DFT results

We ran LDA on a neutral Mg-on-Zn antisite (site 2 of 2) in MgZn2O3 (Pmn21) (48-atom cell, from the pure elements) (remark: doubtful: it includes the strain energy of another functional's geometry) and found that its defect formation energy is -2.12 eV.

When neutral interstitial O (O(i)) in Ba2CuTeO6 (No. 139) (30-atom cell, from the pure elements) is calculated with PBEsol, the defect formation energy is 1.51 eV.

We ran MACE-MPA-0 (machine-learned potential) on neutral O at an interstitial site (O(i)) in sodium azide (No. 166) (32-atom cell, N-rich) and found that its defect formation energy is 0.46 eV.

When a neutral Cd vacancy defect (VCd) (site 2 of 2) in Cd2Zn4SeTe5 (No. 156) (36-atom cell, from the pure elements) is calculated with PET-OMat-S (machine-learned potential), the defect formation energy is 1.62 eV.

When a neutral Si vacancy defect (VSi) (site 2 of 2) in Mg3Y2Si3N8 (No. 6) (32-atom cell, from the pure elements) is calculated with r2SCAN+D3(BJ) (remark: doubtful: it includes the strain energy of another functional's geometry), the defect formation energy is 11.10 eV.

When a neutral P vacancy defect (VP) (site 1 of 4) in InAl4P4Sb (No. 160) (40-atom cell, from the pure elements) is calculated with r2SCAN, the defect formation energy is 2.76 eV.

We ran PBEsol on a neutral Ge vacancy defect (VGe) (site 2 of 2) in Mo12PtGe3 (No. 47) (32-atom cell, from the pure elements) and found that its defect formation energy is 3.53 eV.

When a neutral Ga vacancy (site 2 of 2) in ScInGaN3 (P3m1) (36-atom cell, from the pure elements) is calculated with PBEsol (remark: doubtful: the cell isn't fully relaxed), the defect formation energy is 6.57 eV.

When neutral interstitial F (F(i)) in Rb2OsF2Cl4 (No. 12) (36-atom cell, from the pure elements) is calculated with r2SCAN+D3(BJ), the defect formation energy is -0.54 eV.

When a neutral O vacancy defect (VO) (site 1 of 2) in Nb3WO6 (No. 1) (30-atom cell, from the pure elements) is calculated with PBEsol (remark: doubtful: it relaxed to a cell whose proportions differ from the given one's by over 8%), the defect formation energy is 5.21 eV.

We ran PBEsol on neutral antisite Zn on the Zr sublattice (ZnZr) in ScZrZn2 (No. 123) (32-atom cell, from the pure elements) and found that its defect formation energy is 0.65 eV.

We ran r2SCAN+SOC on neutral interstitial As (As(i)) in Ga8PAs4Sb3 (No. 160) (48-atom cell, from the pure elements) (remark: doubtful: it includes the strain energy of another functional's geometry) and found that its defect formation energy is 3.02 eV.

We ran PBEsol on a neutral N interstitial in Pd5CdP (P4/mmm) (28-atom cell, from the pure elements) and found that its defect formation energy is 2.29 eV.

We ran PET-OMat-S (machine-learned potential) on neutral antisite Ni on the Al sublattice (NiAl) in PdNi3Ga3Al (No. 146) (32-atom cell, from the pure elements) and found that its defect formation energy is 1.77 eV.

When neutral F at an interstitial site (F(i)) in KCrC4H4O10 (No. 12) (40-atom cell, from the pure elements) is calculated with HSE06, the defect formation energy is -0.39 eV.

We ran r2SCAN+D3(BJ)+SOC on neutral antisite S on the Se sublattice (SSe) in NbSnS2Se2 (No. 164) (24-atom cell, from the pure elements) and found that its defect formation energy is -0.39 eV.